Computed values

With rigid-ion Morse (force field), we obtain for orthorhombic ZrGe3O8 [Cmmm] a bulk elastic modulus of 276 GPa.

Calculations on Al3PAs2 [Imm2] with GFN1-xTB (tight binding) yield a bulk elastic modulus of 68 GPa.

Calculations on fcc Fe with PBEsol (remark: not the ground state; doubtful) yield a bulk elastic modulus of 311 GPa. In experiments on it, the bulk modulus is 127 GPa (fcc, zero-pressure value from linear pressure fit, synchrotron X-ray diffraction).

With LDA, we obtain for monoclinic Sn2Ge2SSe3 [Pm] a bulk elastic modulus of 40 GPa.

With PET-OMAD-S (machine-learned potential), we obtain for cubic NaSbF6 [Fm-3m] a bulk elastic modulus of 20 GPa.

With PBE+SOC, we obtain for zinc-blende MgTe a bulk elastic modulus of 35 GPa.

Calculations on Ga4TeSe2S [P3m1] with PET-MAD-S 1.6+D3(BJ) (machine-learned potential) yield a bulk elastic modulus of 33 GPa.

With PBEsol, we obtain for Cu [Fm-3m] a bulk elastic modulus of 165 GPa. Experimentally, it has a bulk modulus of 140 GPa (fcc).

With PBEsol, we obtain for cubic NaAlGe [F-43m] a bulk elastic modulus of 48 GPa.

With PBE, we obtain for tetragonal NbTeF2 [P4/mmm] a bulk elastic modulus of 82 GPa.

Calculations on cubic PtCd2 [Fm-3m] with PBEsol yield a bulk elastic modulus of 99 GPa.

With GFN1-xTB (tight binding), we obtain for W3HfS8 [P-6m2] a bulk elastic modulus of 58 GPa.

With PET-OMAD-S (machine-learned potential), we obtain for trigonal InGa2P3 [P3m1] a bulk elastic modulus of 72 GPa.

With PET-OMAD-S (machine-learned potential), we obtain for tetragonal AgIn3As2Se2 [P-4m2] a bulk elastic modulus of 52 GPa.

Calculations on In3AsSb2 [Imm2] with PBEsol yield a bulk elastic modulus of 46 GPa.

With PBE, we obtain for L12 ScPd3 [Pm-3m] a bulk elastic modulus of 145 GPa.